Calculated properties

| Formula | Space group | System | Theory | Remark | Activation energy for diffusion with a frozen-in vacancy concentration [eV] |
|---|---|---|---|---|---|
| nickel disilicide | #225 | Os diffusing by the vacancy mechanism, replacing nickel, with a nickel-site vacancy as its partner | RPBE on r²SCAN geometries | the same calculation in r2SCAN missed its lab check | 3.93 |
| tungsten disilicide | #139 | Os diffusing by the vacancy mechanism, replacing tungsten, with a tungsten-site vacancy as its partner | PBEsol on r²SCAN geometries | the same calculation in r2SCAN missed its lab check; may not be converged with the cell's size; an upper bound | 6.57 |
| IrSi | Pnma | Li migration by the vacancy mechanism, on Si's site, paired with a vacancy of Si, axes b < a < c | optB86b-vdW on r²SCAN geometries | the same calculation in r2SCAN missed its lab check | 0.61 |
| hafnium nitride | #225 | Nb diffusing by the vacancy mechanism, replacing hafnium, with a hafnium-site vacancy as its partner | r2SCAN | this method missed its lab check | 4.53 |
| TiSi | Pnma | Ir migration by the vacancy mechanism, on Si's site, paired with a vacancy of Si, axes b < c < a | r2SCAN | this method missed its lab check; an upper bound | 2.56 |
| molybdenum monocarbide | #187 | Zr diffusing by the vacancy mechanism, replacing molybdenum, with a molybdenum-site vacancy as its partner | RPBE on r²SCAN geometries | the same calculation in r2SCAN missed its lab check | 2.46 |
| copper dialuminide | #140 | K diffusing by the vacancy mechanism, replacing aluminum, with an aluminum-site vacancy as its partner | RPBE on r²SCAN geometries | the same calculation in r2SCAN missed its lab check | 0.41 |
| iridium oxide | #136 | Sb diffusing by the vacancy mechanism, replacing iridium, with an iridium-site vacancy as its partner | RPBE on r²SCAN geometries | the same calculation in r2SCAN missed its lab check; a structure wasn't relaxed in its final electronic state | 3.97 |